DFT results

diamond cubic silicon (Fd-3m), indium-indium pair (In_Si–In_Si), charge -1, spin 1/2, about D3d symmetry, nucleus: Si with 4 Si at 2.34 to 2.36 Å, 5.83 Å from the atom with the most spin, mean of 6 alike | r²SCAN on HSE06 geometries (remark: the isotropic part lacks core polarization) | Si-29 contact hyperfine constant: -14.7 MHz | ²⁹Si anisotropic HFCC A_aniso (A∥ = A_iso + 2A_aniso): -1.81 MHz
β-Ga2O3 (C2/m), Sb on Ga's site, octahedral Ga site, neutral, 1e20 defects/cm³, averaged over directions | PBEsol (partly with r²SCAN force constants) + T-matrix and Boltzmann transport (remark: the same calculation in r2SCAN missed its lab check) | lattice thermal conductivity κ_L at 300 K for a boundary mean free path of 20 nm: 4.92 W/m·K | lattice thermal conductivity κ_L at 300 K for a boundary mean free path of 100 nm: 7.29 W/m·K | lattice thermal conductivity κ_L at 300 K for a boundary mean free path of 1000 nm: 10.3 W/m·K